crystal  symmetry  system  theory  lowest ω_opt(Γ) (< 0 if imaginary) [1/cm]
ZrGeTe  #129  -1.2% [001] uniaxial strain  PET-OMat-S+D3(BJ) (machine-learned potential)  101.9